crystal; system; functional; remark; result
HF-mediated In–As bond scission in the InAs model cluster In(OH)₂(H₂O)-AsH₂ in water; 1 M etchant, 3 more waters treated explicitly, bond from the metal to the incoming group forms first; ωB97M-V/SMD//B3LYP-D4; "this method missed its lab check; no saddle was found, so a constrained structure stands in for it; includes the metal's uptake of water; the metal may hold too few waters"; ΔG of TS1 for In-F bond formation at 25 °C with respect to the separate reactants 16.7 kJ/mol
breaking of the Ge-Si bond in a cluster model of SiGe, GeH(GeH₃)₂-SiH₃, on reaction with OH⁻ in the aqueous phase; with 3 extra water molecules treated explicitly, 1 mol L⁻¹ etchant, direct pathway involving no adduct; r2SCAN-D4/SMD//B3LYP-D4; "this method missed its lab check; no saddle was found, so a constrained structure stands in for it"; ΔG‡ of the first step (concerted Ge–O formation and Ge–Si cleavage) measured from the separated reactants at 25 °C 126.0 kJ/mol
Si–Ge bond cleavage in SiH₂(GeH₃)-GeH₃ (a cluster model of SiGe) by aqueous F⁻ in the presence of NH₄⁺; explicit solvation by 3 extra waters, 1 molar etchant in preassociated form, direct channel, not via an adduct; PBE0-D3(BJ)/SMD//B3LYP-D4; "this method missed its lab check; no saddle was found, so a constrained structure stands in for it"; "ΔG‡ of the first step (concerted Si–F formation and Si–Ge cleavage) measured from the separated reactants at 25 °C 106.5 kJ/mol; G(TS2) − ΣG(isolated reactants) for the Si–O bond-forming step at 25 °C 88.7 kJ/mol"
Si–Si scission in Si(SiH₃)F₂-SiH₃ (Si cluster model) by HO₂⁻ in water without O–O scission; 3 extra explicit H2O, [etchant] = 1 M, associative pathway; r2SCAN-D4/SMD//B3LYP-D4; "this method missed its lab check; no saddle was found, so a constrained structure stands in for it"; ΔG of TS1 for Si-O bond formation at 25 °C with respect to the separate reactants 18.9 kJ/mol
aqueous Si–Si hydrolysis of the silicon model cluster SiH₂(OH)–SiH₂OH; 3 additional explicit water molecules, pure water, associative mechanism; DLPNO-CCSD(T)/CBS//B3LYP-D4 plus ωB97M-V/SMD solvation; "this method missed its lab check; in ωB97M-V/SMD it lies below a neighboring minimum, so is no barrier from that side"; ΔG(separated reactants → TS1) for Si-O formation with 2 H transfers at 25 °C 100.9 kJ/mol
Si–O bond cleavage in SiH₃–OSiH₃ (HSQ cluster model) by HF in aqueous solution; 3 extra explicit H2O, [etchant] = 1 M, associative pathway; ωB97M-V/C-PCM//B3LYP-D4; "this method missed its lab check; in ωB97M-V/SMD it lies below a neighboring minimum, so is no barrier from that side"; "ΔG(separated reactants → TS1) for Si-F formation with 2 H transfers at 25 °C 58.6 kJ/mol; ΔG‡ of TS2 (2 H transfers) measured from the separated reactants at 25 °C 56.4 kJ/mol"
aqueous SiF₃-OSi(OH)₃ + F⁻ reaction (Si–O cleavage, SiO₂ cluster model); 3 extra explicit H2O, [etchant] = 1 M, associative pathway; LC-ωPBE-D3(BJ)/SMD//B3LYP-D4; "this method missed its lab check; no saddle was found, so a constrained structure stands in for it; in ωB97M-V/SMD it lies below a neighboring minimum, so is no barrier from that side"; ΔG of TS1 for Si-F bond formation at 25 °C with respect to the separate reactants 11.7 kJ/mol
the aqueous oxidation of the Si-H bond of Si(OSiH3)(SiH3)2-H (a cluster model of silicon's native oxide) by H2O2; 3 further explicit waters, etchant at 1 mol/L, multistep oxidation; r2SCAN-D4/SMD//B3LYP-D4; "this method missed its lab check; in ωB97M-V/SMD it lies below a neighboring minimum, so is no barrier from that side"; ΔG(separated reactants → TS1) for Si-O formation with 2 H transfers at 25 °C 58.5 kJ/mol
aqueous-phase oxidation by peroxyacetic acid of the Si-Si bond in silicon modeled as a SiH(SiH₃)(OH)-SiH₃ cluster; with 3 extra water molecules treated explicitly, 1 mol L⁻¹ etchant, oxidation via a multistep mechanism; r2SCAN-D4/SMD//B3LYP-D4; "this method missed its lab check; in ωB97M-V/SMD it lies below a neighboring minimum, so is no barrier from that side"; ΔG(separated reactants → TS1) for Si-O formation with 2 H transfers at 25 °C 60.0 kJ/mol
aqueous Si–Si hydrolysis of the silicon model cluster SiH₂(OH)–SiF₃; 3 additional explicit water molecules, pure water, associative mechanism; LC-ωPBE-D3(BJ)/SMD//B3LYP-D4; "this method missed its lab check; in ωB97M-V/SMD it lies below a neighboring minimum, so is no barrier from that side; the vibrations don't confirm a saddle"; ΔG of TS1 for Si-O bond formation at 25 °C with respect to the separate reactants 27.1 kJ/mol
wet-etch step in which aqueous OH⁻ cleaves the Ge-H bond of the Ge cluster model GeH(GeH₃)₂-H; no further explicit waters, etchant at 1 mol/L, direct path with no adduct; r2SCAN-D4/SMD//B3LYP-D4; "this method missed its lab check; no saddle was found, so a constrained structure stands in for it; with so few waters the separated reactants lie too high, so the etchant seems too reactive"; ΔG‡ of the first step (concerted Ge–O formation and Ge–H cleavage) measured from the separated reactants at 25 °C 77.3 kJ/mol
the aqueous cleavage of the Ge-H bond of GeF3-H by HF; 3 further explicit waters, etchant at 1 mol/L, associative path; r2SCAN-D4/SMD//B3LYP-D4; "this method missed its lab check; no saddle was found, so a constrained structure stands in for it"; ΔG of TS1 for Ge-O bond formation at 25 °C with respect to the separate reactants 31.3 kJ/mol
Si-O scission by HO₂⁻(aq) (no O-O scission in the anion, SiO₂ modeled as the cluster SiF₃-OSiH₃); 3 extra explicit H2O, [etchant] = 1 M, associative pathway; LC-ωPBE-D3(BJ)/SMD//B3LYP-D4; "this method missed its lab check; no saddle was found, so a constrained structure stands in for it; in ωB97M-V/SMD it lies below a neighboring minimum, so is no barrier from that side"; ΔG of TS1 for Si-O bond formation at 25 °C with respect to the separate reactants 18.8 kJ/mol
aqueous GeF₃-OGe(OH)₃ + F⁻ reaction (Ge–O cleavage, GeO₂ cluster model); 3 extra explicit H2O, [etchant] = 1 M, associative pathway; r2SCAN-D4/SMD//B3LYP-D4; "this method missed its lab check; no saddle was found, so a constrained structure stands in for it; in ωB97M-V/SMD it lies below a neighboring minimum, so is no barrier from that side"; ΔG of TS1 for Ge-F bond formation at 25 °C with respect to the separate reactants 2.8 kJ/mol
scission of the Si–Si bond in the Si native oxide model cluster SiH(OSiH₃)(SiH₃)-SiH₃ by aqueous HF₂⁻; 3 extra explicit H2O, [etchant] = 1 M, associative pathway; ωB97M-V/SMD//B3LYP-D4; "this method missed its lab check; no saddle was found, so a constrained structure stands in for it"; ΔG of TS1 for Si-F bond formation at 25 °C with respect to the separate reactants 77.9 kJ/mol
Si–O bond cleavage in Si(OH)₃-OGa(OH)₂(H₂O) (gallium silicate cluster model) by HF₂⁻ in aqueous solution; 3 extra explicit H2O, [etchant] = 1 M, associative pathway; PBE0-D3(BJ)/SMD//B3LYP-D4; "this method missed its lab check; in ωB97M-V/SMD it lies below a neighboring minimum, so is no barrier from that side; includes the metal's uptake of water; the metal may hold too few waters; forms with a further bridge, which can be much lower, were left out"; ΔG of TS1 for Si-F bond formation at 25 °C with respect to the separate reactants 27.2 kJ/mol